Calculated properties

1. monoclinic HfO2 (space group P21/c), Al on Hf's site, charge +1: GGA-PBEsol (remark: rough, as a distortion around the defect is nearly unstable) radial force constant of the shortest Al–O pair 10.1 eV/Å², radial Al–O force constant kr (2nd closest neighbouring O atom) 6.6 eV/Å², Al–O bond-stretching force constant k (3rd closest O atom) 6.8 eV/Å², k_stretch(Al–O) for the 4th nearest O 3.6 eV/Å², k_stretch(Al–O) for the 5th nearest O 0.7 eV/Å², k_stretch(Al–O) for the 6th nearest O -3.3 eV/Å²